Calculated properties

tetragonal NbTaV2C4 (P4/mmm) / PBEsol / E_f: -0.53 eV/atom
In2PN (R3m) / PBE / E_f: 0.10 eV/atom
trigonal ScInN2 (P3m1) / LDA / E_f: -1.06 eV/atom
tetragonal GaCaN (P4/nmm) / PBEsol / E_f: -0.80 eV/atom